Calculated properties

compound	space group	case	functional	remark	result	measured
Sn3IrLa	I4mm	(100)-oriented surface, 11.9 Å slab	r2SCAN	-	mean nearest-neighbour distance 2.746 Å; z_max − z_min of the slab's atomic positions 10.02 Å; shortest interatomic distance 2.520 Å	-
Sc2BiS	R-3m	As substituting for Bi, 1 in 7	optB88-vdW	-	density of states within about 0.4 eV of the Fermi energy 0.506 states/eV per atom	-
WV8	I4/mmm	(101)-oriented surface, 11.3 Å slab	SG4	doubtful: it includes the strain energy of another functional's geometry	E_surf 2.99 J/m^2	-
Sc7Mg7P2Se12	R3	closely spaced impurity pair	MACE-MPA-0 (machine-learned potential)	-	pair interaction energy (negative = attractive) 0.125 eV	-
CdZn2Te3	Imm2	-	LDA	-	electron effective mass m* 0.06 m₀	-
Zn3Hg2Se3Te2	Cm	-	HSE06	-	theoretical band-gap energy 0.80 eV	-
Cu3GeO4	-	(010)-oriented film, ~11 Å thick, indexed on the ordered crystal's axes, outermost O replaced by S	HSE12s	-	theoretical band-gap energy 0.00 eV	-
Al3TiZr2	P63/mmc	neutral vacancy on the Ti sublattice (V_{Ti}), supercell size: 36 atoms	r2SCAN+SOC	doubtful: the average over energy may be far from the value at the Fermi level itself, and can even change the other way	density of states within about 0.4 eV of the Fermi energy 0.791 states/eV per atom	-
ZrS3	P21/m	2D sheet, 2L	r2SCAN+D3(BJ)	-	theoretical direct gap Eg,dir 1.518 eV	bulk ZrS3 (ZrSe3 type, P21/m): smallest direct gap 2.57 eV (single crystal, E perpendicular to b, optical absorption)
Ti2NiAu	P4mm	(110) surface, 11.1 Å film	PBEsol	-	work function 4.48 eV	-
SrSiO3	P-1	Fe substituting for Si (site 3 of 3), 1 in 6	HSE06	-	theoretical width of the largest electronic gap close to EF 2.390 eV; theoretical E_LUMO − E_HOMO 2.390 eV; M_tot per cell 4 μB; largest local spin magnetic moment μ_spin 3.170 μB	-
ZrPt2S2Se4	Cm	sheet, 2 layers	optB88-vdW	doubtful	E_vac − E_CBM 4.95 eV	-
Ta2MoAlN2	P4/nmm	neutral Al vacancy, 48-atom cell	HSE06	-	density of states within about 0.4 eV of the Fermi energy 0.207 states/eV per atom	-
HgPd	P213	(001)-oriented surface, 13.0 Å slab	HSE12	-	theoretical band-gap energy 0.00 eV	-
ordered Ta0.2Nb0.8Mn	P4/mmm	(101)-oriented surface, 5.9 Å slab	r2SCAN+SOC	-	work function 3.87 eV	-
Zn2SiO4	I-42d	Pb-for-Zn substitution (Pb_{Zn}), 1 of 8 replaced	PBEsol	-	substitution energy 1.58 eV	-